[DFT-r2SCAN] CuPtRh (P3m1): interband ε2 (3 eV) = 13, interband ε2 (5 eV) = 4.8